compound & case & functional & remark & Hill bulk modulus [GPa] & Hill shear modulus [GPa] \\
\hline
tetragonal P42/nmc ZrO$_2$ with Ge and Ce substituting 6.25% and 6.25% of the cations, respectively & fully relaxed, single Zr$_{28}$Ge$_2$Ce$_2$O$_{64}$ SQS & r²SCAN+rVV10 & not checked against measurements & 224 & 67 \\